First-principles data

free-standing (100) slab of polar orthorhombic (Pca21) ZrO2 with 6 cation layers, polar axis c, 1×2 cell, bare, doped with 1 Ge for Zr per 51 Å² cell, dopants in the second cation layer / LDA on r²SCAN+rVV10 geometries (remark: the same calculation in r2SCAN+rVV10 missed its lab check; includes the doped film's leaving its phase; includes the doped film's leaving its phase with the dopants in the middle) / segregation energy from the film's middle (negative if favorable) -0.020 eV per Ge